Simulation summary

Within r²SCAN+U+rVV10, molybdenum pentafluoride (MoF5) (space group C2/c) is found to have a fully spin-polarised energy range at the top of the valence band of 2.48 eV and an opposite-spin conduction band edge above the CBM of 0.54 eV.
AlCrTaO6 (space group P42nm) was studied in r²SCAN+U, where its fully spin-polarised energy range at the top of the valence band equals 0.19 eV and its opposite-spin conduction band edge above the CBM equals 1.77 eV.
Within DFT (r2SCAN), Rb3Eu(BO3)2 (space group Pnnm) is found to have a fully spin-polarised energy range at the top of the valence band of 0.17 eV and an opposite-spin conduction band edge above the CBM of 3.28 eV.
Within r²SCAN+rVV10, C18H24CuN2O12 (space group P-1) is found to have a fully spin-polarised energy range at the top of the valence band of 0.06 eV and an opposite-spin conduction band edge above the CBM of 0.01 eV.
Within r²SCAN+rVV10, UIBrF (space group R3m) is found to have a fully spin-polarised energy range at the top of the valence band of 2.20 eV and an opposite-spin conduction band edge above the CBM of 0.65 eV.
Within r²SCAN+U, pyrochlore Gd2Mn2O7 is found to have a fully spin-polarised energy range at the top of the valence band of 0.25 eV and an opposite-spin conduction band edge above the CBM of 1.50 eV.
C10H10Cl2CoN2O2 (space group C2/c) was studied in r²SCAN+rVV10, where its fully spin-polarised energy range at the top of the valence band equals 0.91 eV and its opposite-spin conduction band edge above the CBM equals 0.57 eV.
K2Li2SrF7 (space group C2/m) was studied in DFT (r2SCAN), where its fully spin-polarised energy range at the top of the valence band equals 0.10 eV and its opposite-spin conduction band edge above the CBM equals 7.86 eV.
Within r²SCAN+rVV10, KLiNp2Te4 (space group Cmcm) is found to have a fully spin-polarised energy range at the top of the valence band of 1.13 eV and an opposite-spin conduction band edge above the CBM of 0.61 eV.
Within r²SCAN+U, Ag2VO(P2O7) (space group P21/c) is found to have a fully spin-polarised energy range at the top of the valence band of 0.12 eV and an opposite-spin conduction band edge above the CBM of 0.04 eV.
lambda-manganese dioxide was studied in r²SCAN+U, where its fully spin-polarised energy range at the top of the valence band equals 0.25 eV and its opposite-spin conduction band edge above the CBM equals 0.11 eV.
NpZr2F11 (space group Ibam) was studied in r²SCAN+U, where its fully spin-polarised energy range at the top of the valence band equals 4.46 eV and its opposite-spin conduction band edge above the CBM equals 0.01 eV.